First-principles data

According to r2SCAN+rVV10, C10H8CdCl2N2 [C2/c] has a compression modulus of 16 GPa.